Calculated properties

TiCrGe [P-62m] (treated as non-magnetic) was studied in r²SCAN, where its G equals 58.5 GPa and its Young's modulus of elasticity equals 158 GPa.
(C2H6O)(Cl2) [Cm] was studied in r2SCAN+D4, where its E_f equals -0.30 eV/atom.